Simulation summary

Crystal  Space group  Theory  Lattice constant a [Å]  Lattice constant b [Å]  Lattice constant c [Å]  Density [g/cm³]  Mean distance to the nearest neighbour [Å]  Β of the conventional cell [°]
YSc<sub>4</sub>InN<sub>6</sub>  Cm  DFT-r2SCAN  10.28  4.613  6.527  5.289  2.231  108.5